DFT results

adsorbed cyclic CH(SiI2)CHCHCHCH on the Si-terminated RhSi(011) surface (MnP structure type, lattice parameters b < a < c) was studied in rev-vdW-DF2 (remark: this method missed its lab check), where its formation energy referenced to gas-phase HI, SiH4, CH4 and H2 equals 1.15 eV.
Within optB88-vdW//rev-vdW-DF2, the conversion of adsorbed CH2C(O)O and adsorbed oxygen into adsorbed CHC(O)O and adsorbed OH on Ru(10-11) (remark: the same calculation in rev-vdW-DF2 missed its lab check) is found to have a barrier height from the separately adsorbed reactants of 1.64 eV.
Mo interstitial in a-Zr2Al2O7 (q = +4 e, Fermi level in mid-gap, arithmetic mean over the global-minimum sites of the cells) was studied in DD-PBE0 on r2SCAN geometries (remark: not checked against measurements; a learned potential made the glass), where its solution energy referenced to the isolated Mo atom equals -5.15 eV.
Within r2SCAN+rVV10, the reaction SiH4(g) → SiH3* + H* (dissociative adsorption) at the two atoms of one dimer (bare Si and bare Si) on clean Si(001)-(2×1) under −1.5% biaxial strain (2.29 nm² surface cell) is found to have a d(Si–Si) at the TS (bond formed) of 2.77 Å, a transition-state interatomic distance of the H–Si bond made in the reaction of 1.60 Å, a d(Si–H) at the TS (bond cleaved) of 1.74 Å and a lower bound on the imaginary mode frequency at the first-order saddle point of 182 1/cm.
A surface Co atom (bonded to 9 Co, and to O of the adsorbate; 0.1 Å above the adsorbate-free surface's top heavy atom; one of 2 alike) beside intact adsorbed acetic acid on bare Co(0001) (coverage 1.19 per nm²) was studied in r2SCAN ΔSCF on r2SCAN+rVV10 geometries (remark: its calibration, in a metal, may not carry over; about the mean of a spin-split line), where its EB(Co 2p3/2) (EF = 0, calibrated to one experimental line) equals 778.26 eV.
Within r2SCAN+rVV10//rev-vdW-DF2, SiCl2OCH(CH2N(CH3)2)(CH3) on the Ni-terminated δ-Ni2Si(100) surface (b < a < c) (remark: the same calculation in rev-vdW-DF2 missed its lab check) is found to have a formation energy (against CH4(g), NH3(g), H2O(g), SiH4(g), HCl(g) and H2(g)) of -0.58 eV.
Ti(N(CH3)2)4 adsorbed on Si-terminated C54-TiSi2(111) was studied in r2SCAN+rVV10//rev-vdW-DF2 (remark: the same calculation in rev-vdW-DF2 missed its lab check on binding energies), where its Gibbs free energy change on adsorption (harmonic) at 200 °C and 10 Pa equals -0.13 eV, its Gibbs free energy change on adsorption (harmonic) at 300 °C and 10 Pa equals 0.24 eV and its Gibbs free energy change on adsorption (harmonic) at 400 °C and 10 Pa equals 0.61 eV.
Within transition-state theory on r2SCAN-D4//PBE0-D3(BJ), the gas-phase reaction Cr(iPr-amd)3 + H2O → Cr(OH)(iPr-amd)2 + HiPr-amd (iPr-amd: N,N'-diisopropylacetamidinato) (remark: not checked against measurements; the saddle lies below the separated products; the barrier from the reactants' complex may be much higher) is found to have a log10(k_obs/s⁻¹) under pseudo-first-order conditions, 100 Pa co-reactant, 200 °C of -4.7, a log10(k_obs/s⁻¹) under pseudo-first-order conditions, 100 Pa co-reactant, 300 °C of -3.6 and a log10(k_obs/s⁻¹) under pseudo-first-order conditions, 100 Pa co-reactant, 400 °C of -2.8.
W(C) Σ3 (111)/[1-10] symmetric tilt grain boundary, bcc W host with C at the boundary (solute coverage of one atom per 0.70 nm²) was studied in RPBE (remark: only its sign in r2SCAN was checked against measurements), where its change in Griffith work of interfacial separation per solute atom (Rice-Wang, negative if embrittling), solute at the energetically preferred site on either fracture surface equals 0.97 eV.
HfO2:Sr (Pca2₁, 3.12% cation-site substitution, 1.56% of O sites vacant for charge balance) ((111)-oriented film, ε = +3% (biaxial), one Hf31SrO63 special quasirandom structure, monodomain, x1 along the long cell axis, x3 along P referenced to fluorite) was studied in LDA (remark: not checked against measurements; functionals disagree widely), where its d33,f (clamped film, out-of-plane) equals 4.31 pm/V.
Within HISS, the N dopant at the O site of amorphous In-Ga-O with cation ratio In:Ga = 3:1 (where the host O had bonds of 1.85 Å to Ga and 2.17, 2.31 and 2.32 Å to In, Fermi level at the bottom of the conduction band, with respect to 1/2 N2 and 1/2 O2) (remark: a learned potential made the glass; not checked against measurements, and a related check on crystals missed; a single hole may be bound too weakly; one site in one model; includes a lasting rearrangement of the glass) is found to have an E_f (q = 0) of 4.51 eV.
The double Shockley stacking fault (5,1) on (0001) in SiC in P63mc (6H polytype, Zhdanov numbers counted towards the Si face, repeated every 45 Å) was studied in TASK on r2SCAN geometries (remark: not checked against measurements; a shift away from the gap comes only from the repetition), where its calculated BGN equals 0.369 eV, its valence-band offset relative to the perfect crystal (positive when the edge is higher) equals -0.007 eV and its E_CBM − E_CBM(perfect crystal) equals -0.376 eV.